Computed values

mixed H/I-terminated Si(110), made from the one-H-per-top-Si-atom surface by replacing 2.4 H per nm² with I, cell area 1.25 nm² | r²SCAN+rVV10 (remark: from a provisional projection) | bond-averaged I-Si ICOHP for added I atoms with Si coordination number 1: -5.14 eV | ICOBI_avg (I–Si) for added I with 1 I–Si bonds: 0.92